{"formula": "Na6WP4", "sg": "P6_3mc, No. 186", "case": "neutral P vacancy defect (Vac_P), site 6c at 0.19 0.81 0.61, P-rich", "xc": "r²SCAN", "formation energy without structural relaxation [eV]": 3.47, "variation of the total magnetic moment [μ_B]": 1}
{"formula": "Gd3GaO6", "sg": "Cmc2_1, No. 36", "case": "neutral Ga vacancy defect (Vac_Ga), Ga-rich", "xc": "r²SCAN", "formation energy without structural relaxation [eV]": 9.62, "variation of the total magnetic moment [μ_B]": 1}